Formula	Symmetry	Case	Theory	Remark	Result
yttrium vanadate	I4$_1$/amd	(100) in-plane biaxial strain of +2%	SCAN+rVV10	-	m$_h$* (harmonic average over directions) 4.325 mₑ
Mo$_3$Co$_4$Ni$_5$	P4/mmm	uniaxial strain ε = -2.25% along [110]	PET-OMat-S (machine-learned potential)	-	strain energy 5.187 meV/atom; uniaxial stress σ (positive in tension) -6.463 GPa
KScTe2	P63/mmc	-	HSE06	-	computed band gap 1.61 eV
Mg$_2$Ga$_2$S$_5$	P$\bar{3}$m1	(0001) in-plane biaxial strain of -2%	PET-OMat-S+D3(BJ) (machine-learned potential)	-	strain energy 7.265 meV/atom; average in-plane stress (σ$_{xx}$ + σ$_{yy}$)/2 (tensile > 0) -3.026 GPa
Cu$_2$TlIn$_5$P$_4$S$_4$	I$\bar{4}$2m	-	HSE06	-	E$_f$ -0.40 eV/atom
MgIn$_2$HfO$_6$	R$\bar{3}$	uniaxial strain ε = -1% along [1$\bar{1}$00]	HSE06	-	lattice parameter a 5.376 Å; c 14.66 Å; ρ 7.123 g/cm³; average nearest-neighbor distance ⟨d$_{NN}$⟩ 2.080 Å; shortest O nearest-neighbour distance 2.075 Å; longest O–X distance (X = first-shell neighbor) 2.374 Å
Cs2LiRhF6	P-3m1	-	EV93	doubtful	CBM effective mass 7.43 mₑ
MgPb$_2$Zn$_3$Te$_6$	Pmm2	-	DD-r2SCANH	-	computed direct band gap 1.620 eV
LaY$_4$	R$\bar{3}$m	-	PET-OMat-S (machine-learned potential)	-	lowest optical-branch frequency at the BZ center (negative for an imaginary mode) 36.44 cm^-1
Zr$_4$Ni	I4/mmm	-	PBEsol+DMFT	-	maximum dynamically screened moment of a d shell in the paramagnetic state 0.121 μB; instantaneous d-shell moment (maximum over sites) 1.042 μB; quasiparticle mass renormalisation 1.067
Ga2Al3PAs4	Imm2	-	WC	-	CBM effective mass 0.11 mₑ
hexagonal vanadium disilicide	-	-	MS-B86bl	-	density of electronic states g(E) within roughly 0.2 eV on either side of the Fermi level 0.560 states/eV per atom
Cs2ZrI3Cl3	Fmm2	-	PBEsol	-	V/N 37.9 Å³/atom
V$_2$TiReS$_8$	Pmm2	Pmm2-type order, 57% pairs of dissimilar atoms	r2SCAN+D3(BJ)	-	lattice parameter a 3.172 Å; length of lattice vector b 12.05 Å; c 5.522 Å; ρ 4.661 g/cm³; average nearest-neighbor distance ⟨d$_{NN}$⟩ 2.357 Å
Y4PSb3	Cmmm	-	LDA	-	density of electronic states g(E) within roughly 0.2 eV on either side of the Fermi level 0.150 states/eV per atom
Hf$_3$PbO	Cmcm	-	SevenNet-0 (machine-learned potential)	-	bulk modulus 137 GPa